Calculated properties

r2SCAN, with a whole hole gives Y$_{3}$CuO$_{6}$ (space group No. 2) (element: O, hole: whole) a first inflection of the O K edge with a whole hole of 528.3 eV, a first peak of the O K edge with a whole hole of 528.67 eV, a cross-section at the first peak of the O K edge with a whole hole of 0.375 Mb and a tallest peak of the O K edge with a whole hole of 536.4 eV.
In experiments on NaNbO3 (rhombic, Pbcm), the formation enthalpy is -1325 kJ/mol (298 K). rev-vdW-DF2 gives ilmenite-type NaNbO3 (space group R-3) an energy of formation of -2.7 eV/atom.
AMSET (on r2SCAN's bands) gives Ba2PbO3 (space group P-1) a mobility of electrons in the photodiode of 8.9 cm²/(V s) and a mobility of holes in the photodiode of 2.4 cm²/(V s).
DFT-r2SCAN gives the (100) surface plane of ordered GeTe$_{0.5}$S$_{0.5}$ (space group No. 11) an ionization energy of 4.7 eV.
r2SCAN+rVV10 predicts that the (11-20) surface of Nb2CuAl3 (space group R-3m) has a surface energy of 2.5 J/m2.
G0W0 with spin-orbit coupling predicts that Sc2InS4 (space group C2/m) has a theoretical band gap of 1.8 eV.
r2SCAN+rVV10 gives Er$_{3}$Pd$_{2}$CuIn$_{3}$ (space group No. 189) a bulk modulus of 100 GPa.
HSE06+D3 predicts that Ag$_{2}$SiSeS$_{2}$ (space group No. 36) has a net moment of 0.0 μB/atom.
Boltzmann equation in r2SCAN+rVV10 predicts that Cu2BeSiTe4 (space group I-4) (temperature: 300, grain: 20) has a mean lattice thermal conductivity at 300 K by the Boltzmann equation in r2SCAN of 12.51 W/(m K), a lattice thermal conductivity in its worst direction at 300 K by the Boltzmann equation in r2SCAN of 12.34 W/(m K), a ratio of the best direction's lattice thermal conductivity to the worst's at 300 K by the Boltzmann equation in r2SCAN of 1.02, a mean width of the phonons, as a share of their frequency, at 300 K by the Boltzmann equation in r2SCAN of 0.87 %, a share of the lattice thermal conductivity that is tunnelling between modes at 300 K by the Boltzmann equation in r2SCAN of 0.42 % and a mean lattice thermal conductivity in r2SCAN with dispersion forces at 300 K in grains of 20 nm of 2.27 W/(m K).
HSE06+D3 predicts that Ag$_{2}$PbTeSe$_{2}$ (space group No. 36) has an energy of formation of -0.1 eV/atom.
r2SCAN+rVV10 gives BaPbCl$_{2}$F$_{2}$ (space group No. 129) a shear modulus of 21 GPa and a Young's modulus of 56 GPa.
DFT-r2SCAN predicts that Ca3Re4Ge4 (space group I-43m) has an energy of formation of -0.1 eV/atom.
r2SCAN+rVV10 predicts that AlSnBi (space group No. 107) has a volume of 26 Å³/atom.
DFT-HSE06 predicts that TlGaCl$_{4}$ (thallium(I) tetrachlorogallate) (space group No. 62) has a theoretical band gap of 5.5 eV.
DFT-HSE06 predicts that Cu$_{2}$GaBSe$_{4}$ (space group No. 82) has a net moment of 0.0 μB/atom.
r2SCAN, with independent particles predicts that Ca$_{2}$Pt$_{6}$Si (space group No. 194) has a film's extinction coefficient k at 365 nm of 2.66 and a film's refractive index n at 365 nm of 2.03.
the Bethe-Salpeter equation for an X-ray absorption spectrum (on r2SCAN's bands) predicts that BaMgF$_{4}$ (barium magnesium tetrafluoride) (space group No. 36) (remark: at one of F's 4 sites) has a cross-section at the first peak of the F K edge by the Bethe-Salpeter equation of 2.01 Mb.
OFR2 gives Ni$_{3}$Cu$_{5}$ (space group No. 65) (remark: the magnetic order is undecided) a net moment of 0.0 μB/atom.
TASK predicts that Sr2SnO4 (space group P42/ncm) has a theoretical excess of the least direct gap over the band gap in TASK of 0.00 eV.
r2SCAN+rVV10 gives K$_{2}$Ti$_{4}$O$_{9}$ (potassium tetratitanate) (space group No. 12) a volume of 13 Å³/atom.
r2SCAN+rVV10 predicts that the (011) surface plane of ZnSiAsP (space group No. 24) has a surface energy of 1.1 J/m2.
r2SCAN+U gives LiCrSi$_{2}$O$_{6}$ pyroxene (space group No. 15) (remark: the magnetic order is undecided) a net moment of 0.0 μB/atom.
DFT-r2SCAN predicts that Cd$_{4}$GeS$_{6}$ (cadmium thiogermanate) (space group No. 9) has a lattice thermal conductivity in its best direction at 300 K by the Boltzmann equation in r2SCAN of 1.41 W/(m K).
PBE0 gives CaCu$_{2}$O$_{2}$ (space group No. 141) a theoretical least direct gap of 3.48 eV, a density of 4.98 g/cm³ and an energy above competing phases of 44 meV/atom.
full matrix elements in PBEsol, on HSE06's bands predicts that ordered CdSe$_{0.5}$S$_{0.5}$ (space group No. 122) (carriers: both) has an electron mobility from full matrix elements of 640 cm²/(V s) and a hole mobility from full matrix elements of 43 cm²/(V s).
r2SCAN+rVV10 gives WC-type hafnium monosulfide a volume of 17 Å³/atom.
DFT-r2SCAN gives Sc$_{5}$Zr$_{4}$N$_{10}$ (space group No. 12) a volume of 12 Å³/atom.
DFT-r2SCAN gives SrTa$_{2}$N$_{3}$ (space group No. 193) a volume of 12 Å³/atom.
DFT-r2SCAN predicts that the (103) surface plane of Cr$_{2}$Mn$_{3}$Ga (space group No. 123) has a work function of 4.5 eV.
DFT-HSE06 predicts that Ba$_{3}$Ta$_{4}$O$_{12}$ (space group No. 229) has a free path beyond which half of the heat is carried at 300 K by the Boltzmann equation in HSE06 of 31.8 nm and a share of the heat-carrying phonons' scattering that is by four-phonon collisions at 300 K by the Boltzmann equation in HSE06 of 3.5 %.
Eliashberg theory (on r2SCAN's linear response, with PBEsol's spin-orbit correction) predicts that NaTl2Pb (space group I4/mmm) has a Sommerfeld coefficient γ in r2SCAN, with any correction for spin-orbit coupling of 7.55 mJ/(mol K²), a superconducting temperature by anisotropic Eliashberg theory in r2SCAN, with any correction for spin-orbit coupling of 3.0 K, an electron-phonon coupling λ in r2SCAN, with any correction for spin-orbit coupling of 1.06, a superconducting temperature by isotropic Eliashberg theory in r2SCAN, with any correction for spin-orbit coupling of 3.0 K, a spread of the superconducting gap over the Fermi surface in r2SCAN, with any correction for spin-orbit coupling of 18 % and a London penetration depth without defects in r2SCAN, with any correction for spin-orbit coupling of 63 nm.
DFT-r2SCAN gives U2Co2In (space group P4/mbm) a volume of 19 Å³/atom.